Calculated properties

At the DFT (r2SCAN) level, trigonal CdO6RhTe (space group P-31c, trigonal) shows a formation energy of -1.09 eV/atom.
According to r2SCAN+rVV10, monoclinic CaSnSr2Te4 (space group P2/m, monoclinic) has a formation energy of -1.54 eV/atom.
According to DFT (r2SCAN), cubic Ba2IrO6Ta (space group Fm-3m, cubic) has a formation energy of -2.67 eV/atom.
At the r2SCAN+rVV10 level, tetragonal Au4Ba2Bi3Sn (space group P-4m2, tetragonal) shows a formation energy of -0.57 eV/atom.